Formula & Symmetry & Case & Theory & Remark & Result \\
\hline
L12 CuNi3 & - & - & GGA-PBEsol & - & volume 10.6 Å³/atom \\
Cd2AsPSe6 & - & neutral Cd vacancy (V_Cd) (site 2 of 2) in a sheet, 30-atom cell & WC & doubtful & net spin moment of the cell 0.002 μB \\
InAl4P3As2 & Cm, No. 8 & neutral P vacancy (V_P) (site 2 of 3), 30-atom cell & LDA & - & theoretical widest gap near the Fermi level 0.554 eV; theoretical gap between filled and empty levels 0.000 eV \\
FeNiB2 & Amm2, No. 38 & Ga replacing Fe (Ga_Fe), 1 in 6 & PET-OMat-S (machine-learned potential) & - & substitution energy 2.55 eV \\